First-principles data

We ran PBEsol on HSE06 geometries on C on the Si site complexed with Zr on the Si site in α-quartz SiO₂ (charge state -1, total spin 1/2, approximate point group C1) (remark: a lower, rearranged state exists) and found that its net unpaired spin on all carbon atoms combined is 0.60 electrons, its net unpaired spin on all oxygen atoms combined is 0.35 electrons, its net unpaired spin on all silicon atoms combined is 0.01 electrons and its net unpaired spin on all zirconium atoms combined is 0.04 electrons.

When C on the O site complexed with Si on the Hf site in monoclinic HfO₂ (-1 charge state, spin-1/2, at the O site with 4 Hf neighbors at an average distance of 2.20 Å, near-C1 symmetry) is calculated with HSE06 (remark: this charge is never the stable one), the net unpaired spin on all carbon atoms combined is 0.71 electrons, the net unpaired spin on all hafnium atoms combined is 0.10 electrons, the net unpaired spin on all oxygen atoms combined is 0.18 electrons and the net unpaired spin on all silicon atoms combined is 0.00 electrons.

When C on a lattice site complexed with a vacancy in Ge (experimental lattice parameters, q = -3, S = 1/2, approximately Cs symmetry) is calculated with r²SCAN on HSE06 geometries, the net unpaired spin on all carbon atoms combined is 0.57 electrons and the net unpaired spin on all germanium atoms combined is 0.43 electrons.

When Mg on a lattice site complexed with S on a lattice site in diamond (C) (q = -1, S = 1/2, approximate Cs symmetry) is calculated with DD-PBE0 on HSE06 geometries (remark: this charge is never the stable one; probably depends on the cell's size), the net unpaired spin on all carbon atoms combined is 0.77 electrons, the net unpaired spin on all magnesium atoms combined is 0.00 electrons and the net unpaired spin on all sulfur atoms combined is 0.23 electrons.

We ran r²SCAN on HSE06 geometries on C on the O site complexed with Y on the Zr site in monoclinic ZrO₂ (P2₁/c, No. 14) (+2 charge state, spin-1/2, at the O site with 3 Zr neighbors at an average distance of 2.09 Å, near-C1 symmetry) and found that its net unpaired spin on all carbon atoms combined is 0.51 electrons, its net unpaired spin on all oxygen atoms combined is 0.29 electrons, its net unpaired spin on all yttrium atoms combined is 0.00 electrons and its net unpaired spin on all zirconium atoms combined is 0.21 electrons.

When W on the Si site in 3C-SiC (3C, charge +1, S = 1/2, approx. D_2d symmetry) is calculated with HSE06, the net unpaired spin on all carbon atoms combined is 0.13 electrons, the net unpaired spin on all silicon atoms combined is 0.16 electrons and the net unpaired spin on all tungsten atoms combined is 0.71 electrons.